Task: estimate the r²SCAN result for rubidium cadmium trichloride (RbCdCl3) (space group P63mc, no. 186).
Answer: mass density 3.482 g/cc, average nearest-neighbor distance ⟨dNN⟩ 2.829 Å, unit-cell edge length a 7.200 Å, c-axis length 6.463 Å and mean distance d_avg of the 2 nearest atoms from the Cl site 2.637 Å

Task: estimate the PBEsol result for L10 CoPd (spins ferromagnetic).
Answer: electronic density of states near the Fermi level (within about 0.4 eV) 1.296 states/eV per atom, spin polarization ratio near the Fermi energy -74.40 % and maximum atom-resolved spin moment 1.909 Bohr magnetons
In experiments on CoPd (phase not stated), the ordered moment is 1.97 μB (for Co, neutron diffraction).